Crystal	System	Method	Remark	Migration barrier of the Ir vacancy (along [-101]) [eV]	Migration barrier of the Ir vacancy (along [1-21]) [eV]	Migration barrier of the Ir self-interstitial (along [-101]) [eV]	Migration barrier of the Ir self-interstitial (along [1-21]) [eV]
Ir self-diffusion along the coincidence interface of Ir(111) with β-Si3N4(0001)	25:3 supercell match, relative rotation 30°, with the strain (3.2% and 3.2%) applied to Si3N4	DFT-PBEsol	the same calculation in r2SCAN missed its lab check; an idealized interface	2.78	2.78	4.19	4.19